Simulation summary

- interstitial H near the SiO2/4H-SiC interfaces on both polar faces (model 3), 5.0 Å into the amorphous SiO2 from interface 1, the Si face, (0001), of 4H-SiC against SiO2, bonded to 1 O at charge +1, bonded to 1 Si at charge -1: HISS (remark: one site in one model; shallow levels aren't counted) stable charge state in the p-type limit (EF at the top of the 4H-SiC valence band) 1 e, thermodynamically stable charge state with the Fermi level at the 4H-SiC CBM -1 e